Ag2 In2 S1 Se1 Te2 (C2, No. 5) was studied in GW (G0W0 from HSE06), where its computed band gap equals 1.24 eV.